Calculations on rhombohedral SrThCl₆ (R-3) with r2SCAN+D4 (remark: without LO-TO splitting) yield a highest-frequency Γ mode without LO–TO splitting of 304 cm^-1.
Calculations on tetragonal PdAuSn₄ (P4/mmm) with SevenNet-l3i5 (machine-learned potential) (remark: without LO-TO splitting) yield a highest-frequency Γ mode without LO–TO splitting of 104 cm^-1.
With r2SCAN+D3(BJ), we obtain for triclinic Sc₂AsPSe₈ (P1) (remark: without LO-TO splitting) a highest-frequency Γ mode without LO–TO splitting of 426 cm^-1.
With HSE, we obtain for tetragonal YLa₂Ga₃ (P4/mmm) (remark: without LO-TO splitting) a highest-frequency Γ mode without LO–TO splitting of 158 cm^-1.